When LiFeMnO4 [Imma] is calculated with r²SCAN, the density of states within about 0.4 eV of the Fermi level is 0.187 states/eV per atom, the spin polarisation near the Fermi level is -11.38 % and the largest spin moment on one atom is 4.038 μB.

When Ta3AlC2 [P63/mmc] (uniaxial strain ∥ [0001]: -3%) is calculated with LDA, the mean transverse strain is 0.852 %.

We ran WC on ZrAl2Sn [Pmm2] and found that its density of states within about 0.2 eV of the Fermi level is 0.418 states/eV per atom.

When BaPbZr2O6 [P4/mmm] is calculated with PBEsol, the calculated band gap is 3.2 eV.

We ran PET-OMAD-S (machine-learned potential) on ordered Ta0.5Nb0.5Bi [Pc] and found that its bulk modulus is 118 GPa.

When ordered Sn0.5Ge0.25Si0.25 [Pmm2] ((001) biaxial strain, ε∥ = +3%, ε⊥ = 0) is calculated with PBEsol (remark: doubtful), the density of states within about 0.2 eV of the Fermi level is 0.082 states/eV per atom.

We ran PBEsol on Hf2TiN3 [Immm] (-0.8% (001) biaxial strain) and found that its density of states within about 0.2 eV of the Fermi level is 0.373 states/eV per atom.

We ran MACE-MPA-0 (machine-learned potential) on CdCoO2 [Cmmm] and found that its volume is 12 Å³ per atom.

We ran PBEsol on BaSnHf2O6 [Pmm2] (+0.8% (001) biaxial strain) (remark: doubtful) and found that its hole mass (harmonic mean over directions) is 2.261 m_e.

When Cu2O [Pn-3m] (uniaxial strain ∥ [111]: -1.5%) is calculated with GW (G₀W₀@PBE) (remark: doubtful: the result may have an error that comes from the set-up or the analysis), the calculated band gap is 1.1 eV. Measurements on unstrained Cu2O (Pn-3m) find a band gap of 2.17 eV (300 K, direct).

When Sb2Te3 [R-3m] is calculated with PBEsol+D3(BJ), the lowest optical phonon at the zone centre (negative if imaginary) is 59.12 cm⁻¹.

We ran PET-OMAD-S (machine-learned potential) on LiW2O6 [Fm-3m] and found that its shear modulus (Hill average) is 114.6 GPa, its Young's modulus (Hill average) is 294.7 GPa, its elastic constant C11 is 563.8 GPa, its elastic constant C12 is 62.39 GPa, its elastic constant C44 is 63.64 GPa and its Poisson's ratio (Hill average) is 0.286.

When Pb2TiSnO6 [P4/mmm] (lattice parameters set to Ba2TiSnO6 values) is calculated with PBE (remark: doubtful), the hole mass (harmonic mean over directions) is 1.524 m_e.

When rock-salt HfC [Fm-3m] (+2% biaxial strain in the (001) plane) is calculated with r²SCAN, the density of states within about 0.2 eV of the Fermi level is 0.120 states/eV per atom, the energy relative to the unstrained cell is 16.71 meV/atom and the mean in-plane stress, positive in tension is 10.56 GPa.

When Li2TaNbO6 [R3] is calculated with GLLB-SC, the calculated smallest direct gap is 6.090 eV.

We ran PET-OMAD-S (machine-learned potential) on ordered Sn0.9Si0.1 [R3m] and found that its elastic constant C44 is 16.07 GPa.

We ran SCAN on CaGa2 [Fd-3m] and found that its volume is 20 Å³ per atom.

We ran PBE+D3(BJ) on ordered MoSe0.25Te1.75 [Pm] (uniaxial strain ∥ [100]: -0.5%) and found that its lattice constant a is 6.281 Å, its lattice constant b is 3.430 Å, its lattice constant c is 13.19 Å, its density is 7.965 g/cm³, its mean distance to the nearest neighbour is 2.677 Å and its shortest distance from Se to its first shell of neighbours is 2.516 Å.

When InBiS2 [P3m1] is calculated with PBE, the electron effective mass is 1.14 electron masses.

When HfFe6Ga6 [Immm] is calculated with PBE, the lattice constant a is 4.979 Å, the lattice constant b is 8.396 Å and the lattice constant c is 8.564 Å.

We ran PBE on CaNi4Sn2 [I4/mcm] and found that its volume is 17 Å³ per atom.

We ran MACE-MPA-0 (machine-learned potential) on CdHgPCl [Pmm2] (-2.4% (010) biaxial strain) and found that its lowest optical phonon at the zone centre (negative if imaginary) is 45.92 cm⁻¹.

When AuScSTe [R3m] is calculated with LAK, the calculated band gap is 0.0 eV.

We ran PBE+D3(BJ) on Cu2AsCl [P-6m2] (P = 6 GPa) and found that its calculated band gap is 0.0 eV.